DFT results

DFT-LDA predicts that the rocksalt ZrN(110) surface (11.3 Å slab) has a WF of 3.15 eV. Experiment gives ZrN (Fm-3m) a work function of 3.9 eV.
DFT (PBEsol) gives the marcasite FeTe<sub>2</sub>(010) surface (Pnnm) (6.2 Å slab) a WF of 4.78 eV.
DFT (PBE) predicts that the NbTaC<sub>2</sub>(110) surface (P4/mmm) (6.7 Å slab) has a WF of 3.59 eV.
DFT (PBE) predicts that a neutral Sn vacancy in a sheet of CdSnCl6 (32-atom cell) has a WF of 6.70 eV.
DFT (PBE) gives the (11-20) surface of MoRu (P-6m2) (4.2 Å film) a WF of 4.06 eV.
DFT (PBE) predicts that the (110) surface of beta-MoGe2 (I4/mmm) (4.7 Å film) has a WF of 4.42 eV.
DFT-LDA predicts that a nanosheet of TaWS<sub>2</sub>Se<sub>2</sub> (Cm) (2 ML) (remark: doubtful) has a WF of 5.99 eV.
BLYP predicts that the Ti<sub>2</sub>HfCN<sub>2</sub>(010) surface (Imm2) (8.7 Å slab) has a WF of 2.51 eV.
DFT (r2SCAN) predicts that the (10-11) surface of hexagonal GeSb2Te4 (R-3m) (7.5 Å film) has a WF of 5.03 eV.
DFT (PBE) predicts that a (110) slab of NiAl (approximately 8 Å thick, with Cu on the outermost Al sites) has a WF of 4.77 eV.
DFT-LDA predicts that the CoNi<sub>2</sub>Al<sub>3</sub>(10-10) surface (P-3m1) (14.0 Å slab) has a WF of 4.52 eV.
WC predicts that the RhAl<sub>3</sub>(111) surface (Pm-3m) (11.1 Å slab) has a WF of 4.38 eV.